Task: estimate the DFT (PBEsol) result for monoclinic Y2WMoGe2C (space group Cm) (+1.5% uniaxial strain parallel to [001]).
Answer: elastic strain energy 1.627 meV/atom and uniaxial normal stress (compression negative) 2.171 GPa

Q: What does DFT (r2SCAN) give for orthorhombic Al4N2AsSb (space group Pmm2) ((100) in-plane biaxial strain of +2%) (remark: doubtful: the k-mesh, or the interpolation on it, may be too coarse)?
A: The elastic strain energy is 5.874 meV/atom and the mean in-plane stress (negative in compression) is 1.331 GPa.

Q: What does DFT (LDA) give for 3R graphite (carbon) (+0.5% uniaxial strain parallel to [11-20])?
A: The elastic strain energy is 0.354 meV/atom and the uniaxial normal stress (compression negative) is 5.357 GPa.

Q: What does DFT (PBEsol) give for orthorhombic Cu2HgSnSe2S2 (space group Fmm2) ((001) in-plane biaxial strain of +0.8%)?
A: The elastic strain energy is 0.522 meV/atom and the mean in-plane stress (negative in compression) is 0.515 GPa.

Task: estimate the PET-MAD-S 1.6 (machine-learned potential) result for orthorhombic Ta2W3C2N3 (space group Amm2) ((010) in-plane biaxial strain of -4.5%).
Answer: elastic strain energy 101.4 meV/atom and mean in-plane stress (negative in compression) -37.27 GPa

Task: estimate the DFT (PBEsol) result for trigonal Sc2In3AlN6 (space group P3m1) ((0001) in-plane biaxial strain of +3.6%).
Answer: elastic strain energy 37.96 meV/atom and mean in-plane stress (negative in compression) 14.26 GPa

Task: estimate the DFT (r2SCAN) result for a sheet of Pb2SSe (-1.6% biaxial strain in its plane).
Answer: elastic strain energy 5.425 meV/atom and avg. in-plane σ2D (tension > 0) -1.186 N/m

Task: estimate the DFT (r2SCAN) result for TaNb2VN4 (space group Pmm2) (+3% biaxial strain in the (001) plane).
Answer: elastic strain energy 41.62 meV/atom and mean in-plane stress (negative in compression) 20.92 GPa

Q: What does CHGNet 0.3.0 (machine-learned potential) give for Ruddlesden-Popper distrontium titanate ((001) in-plane biaxial strain of +1%)?
A: The elastic strain energy is 1.730 meV/atom and the mean in-plane stress (negative in compression) is 1.927 GPa.

Q: What does MACE-MPA-0 (machine-learned potential) give for monoclinic Mg2TaN3 (space group C2/c) (-1.5% uniaxial strain parallel to [010])?
A: The elastic strain energy is 0.799 meV/atom and the uniaxial normal stress (compression negative) is -1.355 GPa.

Task: estimate the DFT (r2SCAN) result for hexagonal HfNiGa (space group P-62m) (ε = +3% along [0001], all other strain components zero) (remark: doubtful: the k-mesh, or the interpolation on it, may be too coarse).
Answer: elastic strain energy 8.819 meV/atom and uniaxial normal stress (compression negative) 5.784 GPa

Task: estimate the DFT (r2SCAN) result for CdZn7O8 (space group P3m1) (+2% biaxial strain in the (11-20) plane, other dimensions held) (remark: doubtful: two programs disagree under PBEsol).
Answer: elastic strain energy 9.268 meV/atom

Task: estimate the SevenNet-l3i5 (machine-learned potential) result for monoclinic tungstia (space group P21/c) (+1.5% biaxial (010) strain at constant perpendicular cell length).
Answer: elastic strain energy 5.043 meV/atom and mean in-plane stress (negative in compression) 4.146 GPa

Task: estimate the rigid-ion Morse (force field) result for scrutinyite-type tin(IV) oxide (-1.2% uniaxial strain parallel to [001]).
Answer: elastic strain energy 1.548 meV/atom and uniaxial normal stress (compression negative) -3.475 GPa

Task: estimate the MEAM (force field) result for Ni (nickel) (+0.75% uniaxial strain parallel to [111]).
Answer: elastic strain energy 0.608 meV/atom and uniaxial normal stress (compression negative) 2.371 GPa

Task: estimate the PET-OMAD-S+D3(BJ) (machine-learned potential) result for triclinic In3Ga3NP4As (space group P1) ((010) in-plane biaxial strain of -1.5%).
Answer: elastic strain energy 4.155 meV/atom and mean in-plane stress (negative in compression) -2.142 GPa